Computed values

Within HISS, a Ga vacancy near the interface of HfO2 on GaAs(110) (3.3 Å into the GaAs from interface 2, the lower (110) face of GaAs against HfO2, at a site bonded to 4 As, Fermi level at the VBM of GaAs, against α-Ga) (remark: one site in one model; the defect moves or rebonds away from this site; a hybrid's energy for a metal is a doubtful reference; not checked against measurements) is found to have a defect formation energy in charge state +1 of 3.18 eV.
an O vacancy with added NH near the interface of amorphous HfO2 on amorphous In2O3 (1.0 Å into the amorphous HfO2 from interface 1) was studied in HISS (remark: one site in one model; a lower structure may be missing; the passivant doesn't stay bonded at the defect; the defect moves or rebonds away from this site; a nearby site is lower; a lower state of another sort isn't counted; includes a wider rearrangement of the stack; its depth differs with its charge; not checked against measurements), where its binding energy of NH relative to the isolated radical (Fermi energy at the a-In2O3 valence-band maximum, positive if favourable) equals 10.64 eV and its BE vs. free NH radical (mid-gap E_F in a-In2O3, positive = bound) equals 4.72 eV.
gaseous TeCl(OMe) (name: chloro(methoxo)tellurium) was studied in binary-encounter-Bethe (BEB) theory on G0W0 levels//ωB97X-D3(BJ) (remark: not checked against measurements), where its Maxwellian electron-impact ionization rate coefficient at T_e = 2 eV equals 6e-16 m³/s, its Maxwellian electron-impact ionization rate coefficient at T_e = 3 eV equals 3.9e-15 m³/s, its Maxwellian electron-impact ionization rate coefficient at T_e = 5 eV equals 2.2e-14 m³/s and its Maxwellian electron-impact ionization rate coefficient at T_e = 10 eV equals 1e-13 m³/s.
Ni on the Hf site in hafnium(IV) oxide in P42/nmc, no. 137 was studied in DD-RSH-CAM, where its Ni–O nearest-neighbour bond length for charge +6 equals 1.82 Å, its off-centre displacement of the Ni atom at charge +6 equals 0.58 Å, its Ni–O nearest-neighbour bond length for charge +5 equals 1.81 Å, its off-centre displacement of the Ni atom at charge +5 equals 0.54 Å, its Ni–O nearest-neighbour bond length for charge +3 equals 1.89 Å and its off-centre displacement of the Ni atom at charge +3 equals 0.40 Å.
A Cl atom (in Cl2Si; bonded to Si, and to Si of the surface) of the adsorbed product of the step SiCl3* → SiCl2* + Cl* (earlier: Si2Cl6 dissociates at its bond to SiCl3; SiCl3 = trichlorosilyl) on clean β-Si3N4(0001) surface (surface coverage 0.67 nm⁻²) was studied in PBEsol ΔSCF on r2SCAN+rVV10 geometries (remark: its lab check passed, but had no case like this; the surface is metastable, as it has a lower form; the product may have lower forms), where its E_B(Cl 2p3/2) (adsorbate-free surface E_vac = 0, calibrated to one experimental line) equals 205.82 eV.
The reaction Ni* + 2 F* + H2(g) → Ni vacancy + NiHF(g) + HF(g) at a top Ni atom (originally bonded to 5 F) on NiF2 surface with (110) orientation (1.20 nm² supercell) was studied in RPBE//r2SCAN+rVV10 (remark: r2SCAN+rVV10 missed its lab check on which materials etch; a structure isn't fully relaxed), where its energy of the overall reaction per atom removed equals 3.68 eV.
One impact of a neutral 25 eV Ar atom on α-cristobalite SiO2(101) with 4.9 Si-H per nm² (incident along the normal, aimed at a point 0.1 Å from the highest Si atom, on a line that passes 0.68 Å from H 1.3 Å above the top and 0.10 Å from Si at the top, slab at 0 K) was studied in r2SCAN molecular dynamics (remark: the total energy wasn't well conserved; one trajectory, not a mean), where its residual kinetic energy of the retained atoms when the run ends at 347 fs equals 7.18 eV, its potential energy change at the end of the simulation (347 fs) equals 6.90 eV and its energy lost to the surrounding solid (modeled as damping) by the end of the simulation at 347 fs equals 10.35 eV.
Na on the Al site in alpha-aluminum(III) oxide in R-3c, no. 167 (charge 0, spin 1, about C1 symmetry, nucleus: O with 4 Al at 1.84 to 2.05 Å, 2.77 Å from the atom with the most spin) was studied in r2SCAN on HSE06 geometries, where its ¹⁷O nuclear quadrupole coupling e²Qq/h equals 1.46 MHz and its Voronoi atomic spin population ρ equals 0.027 electrons.
diffusion of the pair of substitutional Si and a vacancy on Al sites along the (101)[010] symmetric tilt grain boundary in θ-CuAl2 was studied in RPBE (remark: not checked against measurements; a lower structure of the clean boundary exists), where its segregation energy referenced to the identical defect in bulk CuAl2 (negative values favor segregation) equals -0.50 eV.
Within LDA, Si-doped SrZrO3 perovskite (1 Si replacing Zr per 8 f.u.) (single-domain R-3 phase at 0 K, strain fixed at the stress-free geometry, pseudocubic a ≤ b ≤ c) (remark: the same calculation in r2SCAN+rVV10 missed its lab check) is found to have an avg. static dielectric constant κ of 44.9, a static dielectric constant along a of 44.9, a static dielectric tensor component ε_bb of 44.9 and an ε_c(0) of 44.9.
Within HSE06-D3(BJ)//r2SCAN+rVV10, the ligand transfer F* + AlCl2(CH3) → Cl* + AlFCl(CH3), which hands Cl to a top In atom (originally bonded to 6 F) on InF3 surface with (01-12) orientation (1.17 nm² supercell) (remark: not checked against measurements) is found to have an adsorption energy of the unreacted molecule (negative = exothermic) of -2.33 eV.
An O atom (neighbours Ga at 1.82 Å (which has 4 O), Ga at 1.86 Å (4 O), Zn at 1.91 Å (3 O); 3.62 Å from the defect) at an O vacancy (charge 0; the missing O was bonded to 2 Ga and 1 Zn; nearest metals Ga at 0.9 Å, Ga at 2.0 Å, Zn at 2.2 Å, Zn at 2.9 Å and Ga at 3.2 Å) in amorphous In-Ga-Zn oxide (In:Ga:Zn = 2:3:1) was studied in r2SCAN ΔSCF (remark: not checked against measurements; a learned potential made the glass; includes a lasting rearrangement of the glass), where its O 1s core-level shift (CLS) from the mean O binding energy in the pristine film equals 0.76 eV.
an isolated Ga atom dissolved in low-density a-SiO2 (charge state q = 0, lowest-energy site per supercell, averaged over supercells) was studied in r2SCAN (remark: this method missed its lab check; the glass is a bond-switching model), where its distance from Ga to its nearest neighbor equals 2.89 Å.
scission of surface-bound Ni(CH3)Cl into surface-bound NiCl and CH3 on Ni(111) was studied in rev-vdW-DF2 (remark: this method missed its lab check), where its activation barrier relative to the adsorbed reactant equals 0.44 eV.
The Ti-H pair (Ti_Al–H_i) in aluminium nitride (charge +1, spin 1/2, about Cs symmetry, nucleus: Al with 4 N at 1.86 to 1.98 Å and 1 H at 2.08 Å, 3.07 Å from the atom with the most spin) was studied in DD-PBE0 on HSE06 geometries (remark: this charge is never the stable one; the isotropic part lacks core polarization), where its isotropic hyperfine parameter a for ²⁷Al equals 7.85 MHz and its b(²⁷Al) = (A_∥ − A_iso)/2 equals 0.49 MHz.
an extra Zn atom in amorphous GeO2 (charge 0, mean over cells' lowest sites) was studied in PBEsol on r2SCAN geometries (remark: not checked against measurements; a learned potential made the glass), where its E_sol (ref. bulk Zn) equals -0.31 eV and its solution energy relative to an isolated Zn atom equals -1.89 eV.
Within LDA on rescaled PBEsol geometries, the Ti-ended (111) surface of TiN in Fm-3m (unreconstructed) (remark: not checked against measurements) is found to have an E_surf (chemical potentials midway between the pure elements' limits) of 4.2 J m-2.
The band of the rock of NH2 bonded to Hf and Si (mixed with the twist of NH2 bonded to Hf and Si; one mode per cell) at the reacting site after the step N-H* + Hf(NEtMe)4 → N-Hf(NEtMe)3* + HNEtMe on Si(100)-(2×1) surface made up of H–Si–Si–NH2 dimers with all NH2 groups on one side of the row (1.2 nm² surface cell) was studied in r2SCAN+rVV10 (remark: not checked against measurements; the product may have lower forms), where its IR band intensity per simulation cell (electric field along the surface normal) equals 1.8 km/mol.
Zn on In's site next to interstitial F in bixbyite In2O3 in Ia-3 (charge -1, spin 1/2, on the In site with 6 O at a mean 2.18 Å, about C1 symmetry, nucleus: Zn with 6 O at 2.01 to 2.28 Å, part of the defect, 2.01 Å from the atom with the most spin) was studied in PBEsol on HSE06 geometries, where its ⁶⁷Zn quadrupolar coupling constant C_Q equals -16.8 MHz and its Voronoi atomic spin population ρ equals 0.015 electrons.
A Ga atom (bonded to 4 O; 3.70 Å from the defect) at an O vacancy holding one H (charge -1; as H on metal; the missing O was bonded to 1 Ga and 3 Zn; nearest metals Zn at 1.8 Å, Zn at 1.9 Å, Zn at 1.9 Å, Ga at 2.3 Å and Zn at 3.2 Å) in amorphous GaZnO_x (Ga/Zn = 1/2) was studied in r2SCAN (remark: not checked against measurements; a learned potential made the glass; metals trap two of the electrons, and in HSE06 such forms are almost never as stable as charge +1; without the cell's charged background, about 0.2 eV higher per unit of positive charge; with the core hole its sign may differ), where its initial-state contribution to the Ga 1s binding energy shift from the average over Ga atoms in the defect-free film equals -0.18 eV and its Ga 1s binding energy shift in the initial-state approximation, relative to the same atom without the defect equals 0.13 eV.
Within r2SCAN on HSE06 geometries, the Fe-Li pair (Fe_Ga–Li_Ga) in beta-gallium sesquioxide in C2/m, no. 12 (charge +1, spin 3, on the Ga site with 4 O at a mean 1.84 Å and the Ga site with 6 O at a mean 2.00 Å, about C1 symmetry, nucleus: Fe with 6 O at 1.71 to 2.13 Å, part of the defect and with the most spin) (remark: transition-metal guests' couplings missed their lab check; the orbital term is left out, and may be large) is found to have a ⁵⁷Fe isotropic HFC constant of -9.80 MHz and an axial component T of the ⁵⁷Fe hyperfine tensor (A∥ = a_iso + 2T) of -2.81 MHz.
An O atom (bonded to 2 In and 1 Ga; 3.85 Å from the defect) at an O vacancy (charge 0; the missing O was bonded to 2 In and 2 Ga; nearest metals Ga at 1.0 Å, Ga at 2.2 Å, In at 2.2 Å, In at 2.8 Å and Ga at 3.2 Å) in amorphous InGaO_x (In/Ga = 1/5) was studied in r2SCAN (remark: such values missed their lab check; a learned potential made the glass), where its NQCC C_Q for ¹⁷O equals 4.24 MHz and its quadrupolar asymmetry parameter η_Q equals 0.23.
the aqueous cleavage of the Si-N bond of Si(OSiH3)2(NH2)-NHSiH3 (a cluster model of silicon oxynitride) by H2PO4⁻ (3 further explicit waters, etchant at 1 mol/L, associative path) was studied in LC-ωPBE-D3(BJ)/SMD//B3LYP-D4 (remark: this method missed its lab check; the change with temperature is unreliable; probably overstates the barrier, as another protonated group would leave first; ωB97M-V's Si-N barriers are far below those from measured etch rates), where its decadic logarithm of the Eyring–Polanyi rate per bond in s⁻¹ at 80 °C with etchant at 1 mol dm⁻³ equals 5.2 and its decadic logarithm of the Eyring–Polanyi rate per bond in s⁻¹ at 160 °C with etchant at 1 mol dm⁻³ equals 4.6.
atomic H adsorbed on Al/Sc-terminated Al3Sc(111) precovered with 2.5 Me-amd per nm² (2.03 nm² cell, Me-amd: N,N'-dimethylacetamidinate) was studied in rev-vdW-DF2, where its d(H_ads–Al_surf), shortest equals 1.88 Å and its d(H_ads–Sc_surf), shortest equals 2.02 Å.
Within HSE06 on r2SCAN+rVV10 geometries, calcium and tin co-doped AlN, rocksalt phase, at 16.7% and 16.7% of the cation sites, respectively (fully relaxed, single Al32Ca8Sn8N48 SQS) (remark: not checked against measurements) is found to have a valence band edge relative to the wurtzite VBM, with levels aligned at the anions of 0.17 eV and a conduction band minimum relative to that of the wurtzite phase, anion-aligned of 1.05 eV.
Within one-shot HSE06 on r2SCAN+rVV10 orbitals and geometries, I41/amd TiO2 (anatase) as a freestanding (101) slab 6 cation layers thick (2×1 cell, bare, 1 Zr_Ti per 39 Å² cell, dopants in the second cation layer) (remark: not checked against measurements) is found to have a solution energy (taking up monoclinic ZrO2 and giving off rutile TiO2) of 0.491 eV per Zr.
Within r2SCAN+rVV10, a short-circuited metal-ferroelectric-metal capacitor with (001)-oriented Pca21 ZrO2 and RhAl(110) electrodes (8 cation planes thick, CsCl-type RhAl strained to fit the film, abrupt single-domain model, polarization counted from cubic fluorite, polarized from bottom to top, with one O moved from the film's outermost layer into the electrode at the top interface, one per 80 Å², neutral cell, planes counted from the interface that the polarization points away from) (remark: not checked against measurements; an electrode reconstructed; the defect may be spread over several sites) is found to have a ΔE_band relative to E_F at cation plane no. 1 (defective − defect-free) of -0.03 eV, a ΔE_band relative to E_F at cation plane no. 2 (defective − defect-free) of -0.05 eV, a ΔE_band relative to E_F at cation plane no. 3 (defective − defect-free) of -0.06 eV, a ΔE_band relative to E_F at cation plane no. 4 (defective − defect-free) of -0.08 eV, a ΔE_band relative to E_F at cation plane no. 5 (defective − defect-free) of -0.09 eV and a ΔE_band relative to E_F at cation plane no. 6 (defective − defect-free) of -0.11 eV.
Within r2SCAN+rVV10, Ti(NMe2)4 adsorbed on bare rutile TiO2(110) (coverage 0.87 per nm², intact) (remark: partly dissociated, with a bond stretched by over 18%; at best metastable, as a reacted form is lower in r2SCAN+rVV10) is found to have a length of the shortest adsorbate-to-surface Ti-O bond of 2.18 Å, a length of the shortest adsorbate-to-surface N-Ti bond of 2.09 Å, a maximum adsorption-induced Ti–N bond length change of 0.397 Å, a maximum adsorption-induced C–N bond length change of 0.044 Å and a maximum adsorption-induced C–H bond length change of -0.011 Å.
Within r2SCAN, an O atom (neighbours Ga at 1.84 Å (which has 4 O), Ga at 1.85 Å (3 O), Zn at 2.04 Å (4 O); 4.84 Å from the defect) at an O vacancy holding one H (charge 0; as H on metal; the missing O was bonded to 2 Ga and 1 Zn; nearest metals Ga at 1.6 Å, Zn at 1.8 Å, Ga at 3.0 Å, Zn at 3.3 Å and Ga at 3.4 Å) in amorphous GaZnO_x (Ga/Zn = 2/1) (remark: not checked against measurements; a learned potential made the glass; this form is never the stable one in HSE06) is found to have a contact hyperfine parameter for O-17 of -46.1 MHz, a smallest-magnitude ¹⁷O A-tensor principal component of -30.6 MHz, an intermediate-magnitude principal component of the oxygen-17 hyperfine interaction of -30.9 MHz and a ¹⁷O hyperfine tensor eigenvalue of greatest magnitude of -76.7 MHz.
the aqueous cleavage of the Si-O bond of Si-OH at a corner of the cube Si8O12, whose other corners bear H (a cluster model of SiO2) by HF2⁻ (3 further explicit waters, etchant at 1 mol/L, associative path) was studied in r2SCAN-D4/SMD//B3LYP-D4 (remark: this method missed its lab check; the change with temperature is unreliable), where its decadic logarithm of the Eyring–Polanyi rate per bond in s⁻¹ at 80 °C with etchant at 1 mol dm⁻³ equals 3.6.
Within RPBE on r2SCAN geometries, Ge-for-Ta substitution in amorphous Ta50C25N25 (averaged over the different sites) (remark: not checked against measurements; a learned potential made the glass; only 2 sites gave a value; sites were chosen for an easy hop of the host's atom) is found to have a defect-pair binding energy with a neighbouring V_Ta (positive: attractive, negative: repulsive) of -0.41 eV, a migration barrier into a neighboring Ta vacancy of 0.14 eV and an E_a(vacancy hop) − E_a(Ta self-hop), from barrier difference minus vacancy binding of -0.38 eV.
Within r2SCAN+rVV10, one Ta atom on free-standing pristine monolayer 1H-WSe2, at 6% biaxial tension (where it lands) is found to have a Bader charge on the Ta atom of 0.84 e, a shortest Ta-Se distance of 2.60 Å and a shortest Ta-W distance of 3.01 Å.